Computed values

At the DFT-PBEsol level, YFe2GeSi in I4mm (+1.5% (001) biaxial strain) shows a lowest optical phonon at the zone centre (negative if imaginary) of 143.6 cm⁻¹.